Task: estimate the HSE06 result for the (11-20) surface of wurtzite BeO (space group P63mc) (ending in BeO over BeO, from the bulk band edges).
Answer: IP 8.42 eV

Task: estimate the r2SCAN result for the (110) surface of TiRuSi (space group Ima2) (ending in half a plane of Ru over Ti).
Answer: surface formation energy 2.54 J m-2

Q: What does r2SCAN give for a random alloy of C0.967Sn0.033 (space group Fd-3m)?
A: The formation energy is 0.51 eV/atom.

Task: estimate the r²SCAN+rVV10 result for a randomly mixed alloy of In3.5Ga3.5Te10 (space group R32).
Answer: formation energy -0.40 eV/atom

Q: What does r²SCAN with HSE06 band edges give for Ni on Mg's site in Ag2MgGeS4 (space group I-4) (remark: further charges may be stable)?
A: The full width at half maximum of the emission band at 300 K for electron capture at charge +1 is 0.26 eV.

Q: What does r²SCAN with HSE06 band edges give for a Mg atom occupying an Y lattice site in yttrium molybdenum oxide (Y2Mo4O15) (space group P2_1/c)?
A: The full width at half maximum of the emission band at 300 K for electron capture at charge 0 is 0.76 eV.

Q: What does r²SCAN with HSE06 band edges give for a N atom occupying a S lattice site in stannite-type CuZn2InS4 (remark: further charges may be stable)?
A: The transition level ε(0/-) measured from the VBM is 0.59 eV and the transition level ε(0/-) measured down from the CBM is 1.45 eV.

Q: What does r²SCAN with HSE06 band edges give for a Zr atom occupying a Bi lattice site in tetragonal β-Bi2O3 (under the most favorable growth conditions for the defect)?
A: The defect formation energy ΔHD,q (q = +1, EF = EV) is -0.96 eV and the defect formation energy ΔHD,q (q = 0, EF = EV) is 1.71 eV.

Q: What does r2SCAN give for a dilute Si solute in Fe2AlB2 (space group Cmmm) (remark: it replaces Al)?
A: The solution energy referenced to the solute chemical potential at saturation is 0.51 eV and the volume difference relative to the pure host is -2.2 Å³ per solute atom.

Q: What does r²SCAN+rVV10 with HSE06 band edges give for a Ba-on-Tb antisite defect in barium terbium sulfide (BaTb2S4) (space group Pnma) (4c position, (x, y, z) = (0.07, 0.25, 0.39), growth chemical potentials minimizing the defect's E_form) (remark: further charges may be stable)?
A: The defect formation energy ΔHD,q (q = +1, EF = EV) is 2.09 eV, the defect formation energy ΔHD,q (q = 0, EF = EV) is 1.55 eV and the defect formation energy ΔHD,q (q = -1, EF = EV) is 2.09 eV.

Q: What does PBE0 give for a complex of a Ta atom occupying a Hf lattice site and a Ba atom occupying a Hf lattice site in monoclinic HfO2?
A: The pairing energy ((Ba_{Hf}-Ta_{Hf})⁻ formed from Ba_{Hf}²⁻ + Ta_{Hf}⁺, energy cost of separating the pair) is 0.66 eV, the pairing energy ((Ba_{Hf}-Ta_{Hf})²⁻ formed from Ba_{Hf}²⁻ + Ta_{Hf}⁰, energy cost of separating the pair) is 0.24 eV and the pairing energy ((Ba_{Hf}-Ta_{Hf})³⁻ formed from Ba_{Hf}²⁻ + Ta_{Hf}⁻, energy cost of separating the pair) is -0.21 eV.

Q: What does HSE06 give for a F atom occupying an O lattice site in collinsite (Ca2Mg(PO4)2·2H2O) (Wyckoff site 2i, x = 0.07, y = 0.95, z = 0.28)?
A: The transition level ε(+/-) measured from the VBM is 4.50 eV and the transition level ε(+/-) measured down from the CBM is 2.98 eV.

Task: estimate the r²SCAN+U result for the (010) surface plane of calcium manganese tantalum oxide (Ca2MnTaO6) (space group P2_1/m) (Ca2O2 termination above 2 O, from the bulk band edges).
Answer: EA 2.36 eV

Q: What does r²SCAN with HSE06 band edges give for a N atom occupying an O lattice site in yttrium scandium oxide (YScO3) (space group Ibca) (16f site at (0.12, 0.11, 0.16), most favorable growth conditions for the defect)?
A: The formation energy for EF in the middle of the band gap is 1.76 eV.

Task: estimate the r2SCAN result for the (100) surface plane of intermetallic ReAl12 (space group Im-3) (4 Al termination above ReAl4).
Answer: surface formation energy 1.30 J m-2

Task: estimate the r2SCAN result for a neutral Sr-site vacancy in Ruddlesden–Popper Sr4Ru3O10 (space group Cmce) (lattice site 8d, (x, y, z) = (0.3, 0, 0), μ_Sr at the Sr-rich limit).
Answer: ΔEf 5.47 eV

Q: What does r²SCAN+rVV10 give for intermetallic SrZn (space group P6_3/mmc)?
A: The formation energy is -0.20 eV/atom.

Q: What does r²SCAN with HSE06 band edges give for a Sn atom occupying an As lattice site in vanadium ruthenium arsenide (VRuAs) (space group F-43m) (under the most favorable growth conditions for the defect)?
A: The formation energy for EF in the middle of the band gap is 0.99 eV.

Task: estimate the HSE06 result for a Ni atom occupying a Sc lattice site in strontium scandium gallium oxide (Sr2ScGaO5) (space group Ima2).
Answer: transition level ε(+/0) measured from the VBM 0.13 eV, transition level ε(+/0) measured down from the CBM 4.38 eV, transition level ε(0/-) measured from the VBM 1.50 eV and transition level ε(0/-) measured down from the CBM 3.00 eV

Q: What does r²SCAN with HSE06 band edges give for Ti in an interstitial position in diamond cubic Si (remark: further charges may be stable)?
A: The unpaired-spin count for q = +2 is 2 and the unpaired-spin count for q = +1 is 3.

Q: What does HSE06 give for a Ga-site vacancy in chalcopyrite Ga2AsP (remark: further charges may be stable)?
A: The transition level ε(+/-) measured from the VBM is 0.72 eV, the transition level ε(+/-) measured down from the CBM is 1.33 eV, the transition level ε(-/2-) measured from the VBM is 0.76 eV, the transition level ε(-/2-) measured down from the CBM is 1.29 eV, the transition level ε(2-/3-) measured from the VBM is 1.13 eV and the transition level ε(2-/3-) measured down from the CBM is 0.92 eV.

Q: What does r2SCAN give for the (102) surface plane of Cd1 Cu2 Se4 Si1 (space group I-42m) (Se termination above Cu2CdSiSe2)?
A: The surface formation energy is 0.44 J m-2.

Task: estimate the r²SCAN+rVV10 result for the (103) surface of C9H7BrCuN3O2 (space group P-1) (ending in 2 H over CuH, from the bulk band edges).
Answer: EA 3.30 eV

Task: estimate the r2SCAN result for the (100) surface plane of L21 Ru2FeSn (FeSn termination above 2 Ru).
Answer: work function Φ 3.87 eV